Computed values

1. orthorhombic Pb3TiO6 (Cmc2_1): r2SCAN+rVV10 magnetic moment 0.00 μB/atom
2. Y2Sc2ZrP3 (I-4m2): r2SCAN+rVV10 magnetic moment 0.00 μB/atom
3. SrTi3Au5 (Imma): r2SCAN magnetic moment 0.00 μB/atom
4. orthorhombic Zn2CrN3 (Cmc2_1): r2SCAN magnetic moment 0.17 μB/atom
5. orthorhombic BaMgSe2 (Pnma): r2SCAN+rVV10 magnetic moment 0.00 μB/atom
6. trigonal CoPtSn2 (P-3m1): PBEsol magnetic moment 0.00 μB/atom
7. Si5C2O14 (P-4n2): PBE0 magnetic moment 0.00 μB/atom
8. Ti6CuGa (P4/mmm): r2SCAN magnetic moment 0.00 μB/atom